1. Co3Cu4Ni (space group Pm): HSE06 hybrid DFT (remark: doubtful: it includes the strain energy of another functional's geometry) formation energy 0.05 eV per atom
2. Hf4ZnInC2 (space group P-6m2): r2SCAN meta-GGA formation energy -0.74 eV per atom
3. Na3LiC2O6 (space group P-6m2): HSE06 hybrid DFT formation energy -1.75 eV per atom
4. Pb5Ge3O11 (space group P3): r2SCAN meta-GGA formation energy -1.57 eV per atom